{"compound": "LaYNBr3", "space_group": "C2/m", "method": "r2SCAN+rVV10", "field gradient Vzz (N) [×10²¹ V/m²]": 1.55, "field gradient's asymmetry (N)": 0.14, "quadrupole coupling size (N) [MHz]": 0.764, "highest NQR line (N) [MHz]": 0.600}
{"compound": "La4FeRu3As4O4", "space_group": "P-4m2", "method": "r²SCAN", "field gradient Vzz (Fe) [×10²¹ V/m²]": 1.54, "field gradient's asymmetry (Fe)": 0.00}
{"compound": "Y3CoAl3", "space_group": "C2/m, No. 12", "method": "r²SCAN", "field gradient Vzz (Co) [×10²¹ V/m²]": 5.76, "field gradient's asymmetry (Co)": 0.23, "quadrupole coupling size (Co) [MHz]": 58.5, "highest NQR line (Co) [MHz]": 12.5}
{"compound": "Ag3Ni3TeO8", "space_group": "C2/m, No. 12", "method": "r2SCAN+U", "field gradient Vzz (Te) [×10²¹ V/m²]": -14.5, "field gradient's asymmetry (Te)": 0.21}
{"compound": "FePd2Zn", "space_group": "P4/mmm, No. 123", "method": "r²SCAN", "field gradient Vzz (Fe) [×10²¹ V/m²]": 3.76, "field gradient's asymmetry (Fe)": 0.00, "field gradient Vzz (Pd) [×10²¹ V/m²]": 4.69, "field gradient's asymmetry (Pd)": 0.00, "quadrupole coupling size (Pd) [MHz]": 74.9, "highest NQR line (Pd) [MHz]": 22.5}
{"compound": "Ir3Te2Se6", "space_group": "R-3, No. 148", "method": "r²SCAN", "field gradient Vzz (Te) [×10²¹ V/m²]": 23.2, "field gradient's asymmetry (Te)": 0.00, "field gradient Vzz (Se) [×10²¹ V/m²]": -31.0, "field gradient's asymmetry (Se)": 0.92}
{"compound": "K2AgSnCl8", "space_group": "P-1, No. 2", "method": "r2SCAN+rVV10", "field gradient Vzz (Sn) [×10²¹ V/m²]": 6.66, "field gradient's asymmetry (Sn)": 0.30}
{"compound": "CdThF6", "space_group": "Fm-3m", "method": "r²SCAN", "field gradient Vzz (Cd) [×10²¹ V/m²]": 0.00, "field gradient Vzz (Th) [×10²¹ V/m²]": 0.00, "field gradient Vzz (F) [×10²¹ V/m²]": 5.60, "field gradient's asymmetry (F)": 0.00}